Computed values

Task: estimate the DFT (r2SCAN) result for Mn incorporated on the Cr sublattice (Mn_Cr) in monoclinic TaCrGa intermetallic (C2/m, monoclinic) (substituted fraction x = 1/12) (remark: doubtful: the cells may differ in a second way, such as a distortion that only some of them made, so their differences needn't come from the stated change).
Answer: mean distance from the doped site to its 6 nearest neighbours 2.448 Å

Task: estimate the DFT-PBEsol result for Sb incorporated on the Mo sublattice (Sb_Mo) (site 3 of 3) in trigonal W3Mo3Cr2N8 (tungsten molybdenum chromium nitride) (P3m1, trigonal) (doped with 11.1% antimony) (remark: doubtful: a label or description may not fit the structure that was computed).
Answer: mean distance from the doped site to its 6 nearest neighbours 2.722 Å

Q: What does DFT (r2SCAN) give for Cd incorporated on the Pb sublattice (Cd_Pb) in trigonal Ba3ScPb2O9 (barium scandium lead oxide) (P-3m1, trigonal) (substituted fraction x = 1/4) (remark: doubtful)?
A: The mean distance from the doped site to its 6 nearest neighbours is 2.129 Å.

Q: What does DFT (r2SCAN) give for Mo incorporated on the Re sublattice (Mo_Re) in cubic NaReF6 (sodium rhenium fluoride) (Fm-3m, cubic) (substituted fraction x = 1/4) (remark: doubtful: the run may have ended in a false, metastable or unconverged electronic or spin state)?
A: The mean distance from the doped site to its 6 nearest neighbours is 1.871 Å.

Q: What does DFT (r2SCAN) give for B incorporated on the Ge sublattice (B_Ge) (site 1 of 3) in triclinic CaGe2O5 (substituted fraction x = 1/8) (remark: doubtful: the result may have an error that comes from the set-up or the analysis)?
A: The mean distance from the doped site to its 6 nearest neighbours is 1.957 Å.

Q: What does DFT (r2SCAN) give for Hf incorporated on the Bi sublattice (Hf_Bi) in trigonal SrBi2O6 (strontium bismuth oxide) (P-31m, trigonal) (substituted fraction x = 1/6) (remark: doubtful)?
A: The mean distance from the doped site to its 6 nearest neighbours is 2.091 Å.

Task: estimate the DFT-PBEsol result for Sn substituting for Ga in CoGaB2O6 (R-3) (1 in 4).
Answer: mean distance from the doped site to its 6 nearest neighbours 2.061 Å

Task: estimate the r2SCAN+D3(BJ) result for Zr incorporated on the Te sublattice (Zr_Te) (6-fold site) in rhombohedral As2Te3 (substituted fraction x = 1/21).
Answer: mean distance from the doped site to its 6 nearest neighbours 2.890 Å and change in volume per atom 0.428 %

Q: What does DFT (r2SCAN) give for F incorporated on the Cl sublattice (F_Cl) in tetragonal Ba4ClSbTe2 (I4/mmm, tetragonal) (substituted fraction x = 1/5) (remark: doubtful: the result may have an error that comes from the set-up or the analysis)?
A: The mean distance from the doped site to its 6 nearest neighbours is 3.396 Å.

Q: What does DFT (r2SCAN) give for Cl substituting for C (site 2 of 2) in Ta5Ga2C3 (R-3m) (16.7% Cl)?
A: The mean distance from the doped site to its 6 nearest neighbours is 2.801 Å and the change in volume per atom is 9.780 %.

Q: What does DFT-PBEsol give for Se incorporated on the N sublattice (Se_N) in cubic Co4N (cobalt nitride) (Pm-3m, cubic) (substituted fraction x = 1/8) (remark: doubtful: a label or description may not fit the structure that was computed)?
A: The mean distance from the doped site to its 6 nearest neighbours is 2.229 Å.

Q: What does hybrid DFT (HSE06) give for As incorporated on the Bi sublattice (As_Bi) (site 2 of 2) in rhombohedral SrBi2HfO6 (strontium bismuth hafnium oxide) (R3, rhombohedral) (substituted fraction x = 1/6) (remark: doubtful: the result may have an error that comes from the set-up or the analysis)?
A: The mean distance from the doped site to its 6 nearest neighbours is 2.496 Å.